With rev-vdW-DF2, we obtain for one Zn atom filling a single Si vacancy 0.3 Å beneath the Ni/Si-terminated (111) facet of NiSi (axes chosen so that b < a < c) a height of Zn relative to the top atomic plane of the clean surface of -0.12 Å, a Zn offset from the lattice site of 0.20 Å, a r(Zn–nearest Ni) of 2.40 Å, a r(Zn–nearest Si) of 2.58 Å, a Zn Bader charge of 0.24 e and a Δr_max (host atoms) of 0.13 Å.
Calculations on a Ti atom (bonded to 4 Br, and to N of the surface) of intact adsorbed TiBr4 on β-Si3N4(0001) with 6.0 NH2 and 6.0 NH per nm² (coverage 0.67 per nm²) with r²SCAN ΔSCF on r²SCAN+rVV10 geometries (remark: not checked against measurements; less sure, as electrons probably drifted into a level that the hole pulls down; less sure for a transition metal in a compound) yield a ΔBE(Ti 2p3/2) vs. gas-phase TiBr4 (reference Ti bonded to 4 Br) of -2.87 eV and a final-state relaxation contribution to the Ti 2p3/2 chemical shift from titanium bonded to 4 bromine atoms in the free TiBr4 molecule of -1.67 eV.
Calculations on an O atom (bonded to 2 Ga at 1.84 to 1.88 Å and 1 Zn at 1.98 Å; 3.9 Å into the amorphous InGa3Zn2O8 from the interface) in a stack of amorphous Al2O3 on an amorphous InGa3Zn2O8 substrate with HSE06 hybrid DFT (remark: one small model of the interface) yield an IAO atomic charge of oxygen in the electronic ground state of -0.93 e.
With TASK, we obtain for V_O + N near the interface of a-Al2O3 on a-InGaZn4O7 (0.1 angstroms inside the Al2O3 (amorphous) from interface 1) (remark: one site in one model; a metastable level in HSE06; the glass itself may hold the carrier; the same calculation in HSE06 missed its lab check) a defect level (+1/0) above EV of a-InGaZn4O7 of 0.83 eV and a defect level (0/-1) above EV of a-InGaZn4O7 of 0.47 eV.
Calculations on the reaction Zr(CH3)4* → Zr vacancy + Zr(CH3)4(g) at a top Zr atom (originally bonded to 6 F) on β-ZrF4(-111) (1.80 nm² cell) with ωB97M-V//r²SCAN+rVV10 (remark: not checked against measurements) yield a desorption energy of the etching product of 0.73 eV.
With HISS, we obtain for C on Si's site near the interface of SiO2 on the polar faces of 4H-SiC (1.4 Å into the 4H-SiC from interface 2, the C face, (000-1), of 4H-SiC against SiO2, at a site bonded to 4 C, Fermi level at the VBM of 4H-SiC, against graphite and Si) (remark: one site in one model; includes a wider rearrangement of the stack; not checked against measurements) an E_form(q = +2) of 2.14 eV and an E_form(q = -2) of 11.64 eV.
Calculations on an In atom (bonded to 6 O; 2.82 Å from the defect) at interstitial H (charge -1; as a hydroxyl; nearest metals Ga at 2.3 Å, Zn at 2.6 Å, In at 2.8 Å, In at 2.8 Å and Zn at 2.9 Å) in low-density non-crystalline InGaZnO4 (mass density 5.53 g/cm³) with r2SCAN meta-GGA (remark: not checked against measurements; a learned potential made the glass; it may ionize in a larger cell; metals trap two of the electrons, and in HSE06 such forms are almost never as stable as charge +1; includes a lasting rearrangement of the glass; without the cell's charged background, about 0.2 eV higher per unit of positive charge; with the core hole its sign may differ) yield an initial-state In 1s core-level shift (CLS) from the mean In binding energy in the defect-free film of 0.47 eV and an initial-state contribution to the In 1s binding energy shift, referenced to the same atom with no defect present of 0.29 eV.
Calculations on bond cleavage in MoO(NH2)Cl4* yielding MoO(NH2)Cl3* and Cl* on the Mo/N-terminated (001) facet of β-phase Mo2N with RPBE//rev-vdW-DF2 (remark: this method puts whole depositions too far uphill) yield a reaction energy for separately adsorbed reactants and products of -3.03 eV.
Calculations on Si3Ge (P-4m2) with C on 2.08% of the Si sites (7.5×10²⁰ cm⁻³) (ordered alloy, periodic array of neutral dopants, site beside 4 Si, at the undoped r2SCAN lattice, site symmetry -42m) with r2SCAN meta-GGA (remark: not checked against measurements; another form is close in energy, and other methods may prefer it) yield a Δa/a per unit doping concentration of -8.35 Å³ and a computed Eg(strained) − Eg(unstrained) for the dopant-induced lattice strain alone of -0.043 eV.
Calculations on a slab model of the monoclinic ZrO2 (-101) surface (P21/c, free-standing, 8 cation layers) (HF uptake: 1 per 35 Å² per face) with r²SCAN+rVV10 (remark: not checked against measurements; sensitive to the arrangement of H) yield a magnitude of the vacuum-level offset between the two faces of 0.00 eV and an ionisation energy minus that of the adsorbate-free film (taken from the bulk valence band edge, mean of both sides) of 0.95 eV.
Calculations on Mo on Al's site in TiAl3 (I4/mmm) (the lowest of the inequivalent sites, rich limits set by the pure elements or spontaneous vacancies, ignoring other compounds) with RPBE on r²SCAN geometries (remark: not checked against measurements) yield a solution energy of Mo under Ti-rich conditions, relative to bulk Mo of 0.39 eV and a solution energy of Mo under Al-rich conditions, relative to bulk Mo of 0.91 eV.
With r²SCAN+rVV10, we obtain for a C atom (in C12H31N4W; bonded to 3 H and N; 0.6 Å above the adsorbate-free surface's top heavy atom; one of 3 alike) of reacted W(NtBu)2(NMe2)2 (turned into C12H31N4W (with H from the slab, on O)) on amorphous Al2O3 with 7.2 OH per nm² (coverage 0.45 per nm²) (remark: one small patch, and a learned potential made the glass; the surface is metastable, as it has a lower form; other products may be lower) a shortest C–H bond length of 1.09 Å, a largest bond length d(C–H) of 1.10 Å and a length of the C–N bond of 1.47 Å.